Computed values

beta-LiAl, spin-orbit: if heavy by linear response in r2SCAN -> electron-phonon coupling λ 0.23